DFT results

1. fcc Zr: PBEsol mean density of states in a window of roughly ±0.2 eV centred on E_F 1.431 states/eV per atom, Fermi velocity averaged over the Fermi surface 5.072 10⁵ m/s
2. PbCdSe2 in R3m, #160: r2SCAN (remark: doubtful) m_e* 0.26 mₑ
3. Sn2GePb in P3m1, #156: SevenNet-0 (machine-learned potential) incompressibility 34 GPa
4. In2AlGaO6 in R3, #146, (0001) in-plane biaxial strain of +2.4%: PBE relative change in the (0001) interplanar spacing -1.872 %